First-principles data

Task: estimate the MGGAC result for ScAl$_{6}$BN$_{8}$ in P3m1.
Answer: theoretical minimum vertical band gap 3.563 eV

Task: estimate the WC result for NbPdAg in I4mm (on the lattice of ZrPdAg).
Answer: mean magnitude of the group velocity on the Fermi surface 1.645 10⁵ m/s